{"formula": "wilkmanite (trinickel tetraselenide)", "xc": "RPBE", "remark": "on (001)", "electrochemical double layer capacitance per unit area at the RPBE level [μF/cm²]": 13.7, "potential of zero charge (RPBE) [V]": 0.24}
{"formula": "In2SnBi", "sg": "P4mm", "xc": "RPBE", "remark": "on (001)", "electrochemical double layer capacitance per unit area at the RPBE level [μF/cm²]": 17.1, "potential of zero charge (RPBE) [V]": -0.97}
{"formula": "full-Heusler Co2FeAl", "xc": "RPBE", "remark": "on (110)", "electrochemical double layer capacitance per unit area at the RPBE level [μF/cm²]": 18.3, "potential of zero charge (RPBE) [V]": -0.17}
{"formula": "Pd5Au7", "sg": "C2/m", "xc": "RPBE", "remark": "on (001)", "electrochemical double layer capacitance per unit area at the RPBE level [μF/cm²]": 13.6, "potential of zero charge (RPBE) [V]": 0.43}
{"formula": "NiGeSb", "sg": "P21/c", "xc": "RPBE", "remark": "on (100)", "electrochemical double layer capacitance per unit area at the RPBE level [μF/cm²]": 15.6, "potential of zero charge (RPBE) [V]": -0.21}
{"formula": "Fe2P-type Pd2Ge", "xc": "RPBE", "remark": "on (11−21)", "electrochemical double layer capacitance per unit area at the RPBE level [μF/cm²]": 16.1, "potential of zero charge (RPBE) [V]": -0.07}
{"formula": "Pd8Ge", "sg": "I4/mmm", "xc": "RPBE", "remark": "on (301)", "electrochemical double layer capacitance per unit area at the RPBE level [μF/cm²]": 15.3, "potential of zero charge (RPBE) [V]": 0.19}
{"formula": "Pd3Se4", "sg": "Fd-3m", "xc": "RPBE", "remark": "on (111)", "electrochemical double layer capacitance per unit area at the RPBE level [μF/cm²]": 13.7, "potential of zero charge (RPBE) [V]": 0.13}
{"formula": "CuSiPSe", "sg": "R3m", "xc": "RPBE", "remark": "on (11−20)", "electrochemical double layer capacitance per unit area at the RPBE level [μF/cm²]": 11.9, "potential of zero charge (RPBE) [V]": -0.01}
{"formula": "PtAu2Sn4", "sg": "C2/m", "xc": "RPBE", "remark": "on (20−1)", "electrochemical double layer capacitance per unit area at the RPBE level [μF/cm²]": 16.1, "potential of zero charge (RPBE) [V]": -0.63}
{"formula": "In5Sn2Bi5", "sg": "C2/m", "xc": "RPBE", "remark": "on (31−3)", "electrochemical double layer capacitance per unit area at the RPBE level [μF/cm²]": 15.6, "potential of zero charge (RPBE) [V]": -0.92}
{"formula": "L12-ordered Cu3Ag", "xc": "RPBE", "remark": "on (111)", "electrochemical double layer capacitance per unit area at the RPBE level [μF/cm²]": 18.1, "potential of zero charge (RPBE) [V]": -0.29}
{"formula": "RuGe2", "sg": "C2/m", "xc": "RPBE", "remark": "on (20−1)", "electrochemical double layer capacitance per unit area at the RPBE level [μF/cm²]": 14.9, "potential of zero charge (RPBE) [V]": -0.12}
{"formula": "In3Sn", "sg": "C2/m", "xc": "RPBE", "remark": "on (001)", "electrochemical double layer capacitance per unit area at the RPBE level [μF/cm²]": 20.3, "potential of zero charge (RPBE) [V]": -1.08}
{"formula": "Fe3Co4Al", "sg": "P4/mmm", "xc": "RPBE", "remark": "on (100)", "electrochemical double layer capacitance per unit area at the RPBE level [μF/cm²]": 19.1, "potential of zero charge (RPBE) [V]": -0.13}
{"formula": "TlBi2Se4", "sg": "R-3m", "xc": "RPBE", "remark": "on (0001)", "electrochemical double layer capacitance per unit area at the RPBE level [μF/cm²]": 13.1, "potential of zero charge (RPBE) [V]": 0.74}
{"formula": "In2SbSe", "sg": "P4/mmm", "xc": "RPBE", "remark": "on (110)", "electrochemical double layer capacitance per unit area at the RPBE level [μF/cm²]": 14.4, "potential of zero charge (RPBE) [V]": -0.54}
{"formula": "Pd3Sn2Sb", "sg": "Cmcm", "xc": "RPBE", "remark": "on (310)", "electrochemical double layer capacitance per unit area at the RPBE level [μF/cm²]": 17.3, "potential of zero charge (RPBE) [V]": -0.47}
{"formula": "Pt2Si", "sg": "I4/mmm", "xc": "RPBE", "remark": "on (101)", "electrochemical double layer capacitance per unit area at the RPBE level [μF/cm²]": 13.6, "potential of zero charge (RPBE) [V]": 0.16}
{"formula": "Pd3Ge2", "sg": "Cmcm", "xc": "RPBE", "remark": "on (130)", "electrochemical double layer capacitance per unit area at the RPBE level [μF/cm²]": 14.8, "potential of zero charge (RPBE) [V]": -0.23}
{"formula": "Ag4ZnGa", "sg": "Pnma", "xc": "RPBE", "remark": "on (001)", "electrochemical double layer capacitance per unit area at the RPBE level [μF/cm²]": 15.8, "potential of zero charge (RPBE) [V]": -0.49}
{"formula": "CoIn3", "sg": "P42/mnm", "xc": "RPBE", "remark": "on (111)", "electrochemical double layer capacitance per unit area at the RPBE level [μF/cm²]": 18.6, "potential of zero charge (RPBE) [V]": -0.77}
{"formula": "Pd5Se4", "sg": "P21/c", "xc": "RPBE", "remark": "on (10−2)", "electrochemical double layer capacitance per unit area at the RPBE level [μF/cm²]": 13.8, "potential of zero charge (RPBE) [V]": 0.42}
{"formula": "Bi2GaSe4", "sg": "R-3m", "xc": "RPBE", "remark": "on (0001)", "electrochemical double layer capacitance per unit area at the RPBE level [μF/cm²]": 11.9, "potential of zero charge (RPBE) [V]": 0.10}